DFT results

Q: What does VASP (PBEsol) give for CuGaS2 with 39% CuAlS2, doped with 10^19 cm⁻³ Zn, grown at 400 °C with anion share 1 and copper share 1?
A: The log10 of the holes per cm³ is 20.13, the log10 of the compensating charge per cm³ is 16.36 and the supersaturation is -0.211 eV.

Q: What does our DFT code (r2SCAN) give for 4H-SiC, doped with 10^19.2 cm⁻³ Al, grown at 2000 °C with anion share 1?
A: The log10 of the holes per cm³ is 18.44, the acceptor level is 0.160 eV, the log10 of the solubility per cm³ is 20.47 and the supersaturation is -1.13 eV.